Calculated properties

Within DFT (r2SCAN), Si (space group P63/mmc) (hexagonal-diamond structure, in tension along [2-1-10], other stresses relaxed) is found to have a minimum eigenvalue of the acoustic tensor at 20% tensile strain of 17.5 GPa.

Within DFT (r2SCAN), molybdenum hemicarbide (space group #60) (ζ-Fe2N-type structure (a < c < b), uniaxial tension along [010], other stresses relaxed) (remark: past the first instability in r2SCAN) is found to have a minimum eigenvalue of the acoustic tensor at 12.5% tensile strain of 66.6 GPa and a minimum eigenvalue of the acoustic tensor at 15% tensile strain of 34.0 GPa.

Within DFT (r2SCAN), titanium disilicide (space group #70) (C54 phase, lattice parameters b < a < c, loaded normal to the (010) planes, cell laterally clamped) is found to have a minimum eigenvalue of the acoustic tensor at 12% tensile strain of 48.4 GPa and a minimum eigenvalue of the acoustic tensor at 15% tensile strain of 32.5 GPa.

indium monoarsenide (space group #216) (strained along the (100) plane normal, no lateral cell relaxation) was studied in DFT (r2SCAN), where its minimum eigenvalue of the acoustic tensor at 30% tensile strain equals 4.8 GPa.

Within DFT (r2SCAN), MoP (space group P-6m2) (WC-type structure, in shear on (0001) along [1-100], other stresses relaxed) is found to have a lowest Christoffel eigenvalue ρv² over all propagation directions at 17.5% shear strain of 0.1 GPa.

cadmium(II) telluride (space group #216) (strained along the (110) plane normal, no lateral cell relaxation) was studied in DFT (r2SCAN) (remark: past the first instability in r2SCAN), where its minimum eigenvalue of the acoustic tensor at 18% tensile strain equals 1.5 GPa.

NbAl3 (space group I4/mmm) (D022 structure, in biaxial tension in (100), equal strains in the plane, free along its normal) was studied in DFT (r2SCAN) (remark: past the first instability in r2SCAN), where its effective elastic constant of the slowest sound wave at a biaxial strain of 10% equals 25.0 GPa.

Within DFT (r2SCAN), AlAs (space group F-43m) (in tension along [211], other stresses relaxed) is found to have a minimum eigenvalue of the acoustic tensor at 17.5% tensile strain of 11.6 GPa.

Within DFT (r2SCAN), elemental ruthenium (space group #225) (stretched along [221], otherwise unconstrained) (remark: past the first instability in r2SCAN) is found to have a minimum eigenvalue of the acoustic tensor at 5% tensile strain of 107.4 GPa, a minimum eigenvalue of the acoustic tensor at 7.5% tensile strain of 101.4 GPa and a minimum eigenvalue of the acoustic tensor at 12.5% tensile strain of 41.0 GPa.

Within DFT (PBEsol), cobalt metal (space group #194) (sheared along [1-100] on the (0001) plane with hydrostatic pressure held at 8 GPa, remaining stresses relaxed, stress and strain referenced to the hydrostatically compressed crystal) is found to have a lowest Christoffel eigenvalue ρv² over all propagation directions at 8.8% shear strain of 38.7 GPa.

IrSi (space group Pnma) (MnP-type structure, axes b < a < c, in shear on (101) along [010], other stresses relaxed) was studied in DFT (r2SCAN) (remark: past the first instability in r2SCAN), where its lowest Christoffel eigenvalue ρv² over all propagation directions at 17.5% shear strain equals -3.0 GPa.

trinickel silicide (space group #221) (L1_2 structure, uniaxial tension along [110], all other stress components relaxed) was studied in DFT (r2SCAN) (remark: past the first instability in r2SCAN), where its minimum eigenvalue of the acoustic tensor at 5% tensile strain equals 54.8 GPa and its minimum eigenvalue of the acoustic tensor at 8.1% tensile strain equals 17.3 GPa.

Within DFT (r2SCAN), diplatinum silicide (space group #139) (stretched along [100], otherwise unconstrained) is found to have a minimum eigenvalue of the acoustic tensor at 9.4% tensile strain of 12.5 GPa.

tungsten(IV) selenide (space group #194) (2H polytype, pure shear stress on the (0001) plane in the [1-100] direction) was studied in r2SCAN+rVV10, where its lowest Christoffel eigenvalue ρv² over all propagation directions at 5.2% shear strain equals 0.8 GPa.

Within DFT (r2SCAN), titanium diboride (space group #191) (AlB2-type phase, under pure shear stress on (0001) along [2-1-10]) is found to have a lowest Christoffel eigenvalue ρv² over all propagation directions at 24.5% shear strain of 51.7 GPa.

platinum dialuminide (space group #225) (fluorite phase, (001)[100] shear deformation with the remaining strain components free to relax) was studied in DFT (r2SCAN) (remark: past the first instability in r2SCAN), where its lowest Christoffel eigenvalue ρv² over all propagation directions at 8.8% shear strain equals 11.0 GPa.

wolfram (space group #223) (A15-type structure, tensile axis [100], uniaxial stress state) was studied in DFT (r2SCAN) (remark: past the first instability in r2SCAN), where its minimum eigenvalue of the acoustic tensor at 15% tensile strain equals 28.4 GPa and its minimum eigenvalue of the acoustic tensor at 22.5% tensile strain equals 1.5 GPa.

Within DFT (r2SCAN), HfC (space group Fm-3m) (in tension along [110], other stresses relaxed) (remark: past the first instability in r2SCAN) is found to have a minimum eigenvalue of the acoustic tensor at 17.5% tensile strain of 15.9 GPa, a minimum eigenvalue of the acoustic tensor at 20% tensile strain of -6.0 GPa and a minimum eigenvalue of the acoustic tensor at 22.5% tensile strain of -26.2 GPa.